First-principles data

crystal & space group & case & functional & remark & result \\
\hline
Al$_{3}$PBi$_{2}$ & P3m1, no. 156 & - & SevenNet-l3i5 (machine-learned potential) & - & volume 28.4 Å³ per atom \\
TiAlC$_{2}$ & P$\bar{6}$m2, no. 187 & - & HSE & - & lowest optical phonon at the zone centre (negative if imaginary) 208.8 cm⁻¹ \\
Si2SeS3 & P-3m1 & - & PET-OMat-S+D3(BJ) (machine-learned potential) & - & formation energy -0.62 eV per atom \\
Cr3Si-type V$_{3}$Pt & - & +1.6% equibiaxial strain in (001) & CHGNet 0.3.0 (machine-learned potential) & - & lowest optical phonon at the zone centre (negative if imaginary) -135.3 cm⁻¹ \\
Hf2MoSiC4 & P3m1 & +1.5% uniaxial strain along [1-100] & GGA-PBEsol & doubtful: the cells may differ in a second way, such as a distortion that only some of them made, so their differences needn't come from the stated change; without LO-TO splitting & highest zone-center phonon frequency 774 cm⁻¹ \\
Ca2PtZn & Amm2 & - & PET-OMAD-S (machine-learned potential) & - & formation energy -0.61 eV per atom \\
PdTe2 & P-3m1 & +2% uniaxial strain along [11-20] & GGA-PBEsol & - & density of states within about 0.2 eV of the Fermi level 0.488 states/eV per atom; mean Fermi velocity 6.560 10⁵ m/s; energy relative to the unstrained cell 2.426 meV/atom; uniaxial stress, positive in tension 1.643 GPa \\
ZnCd$_{2}$C$_{3}$N$_{6}$ & C2/m, no. 12 & +2% equibiaxial strain in (010) & r2SCAN+D3(BJ)-ATM & - & volume 12.4 Å³ per atom \\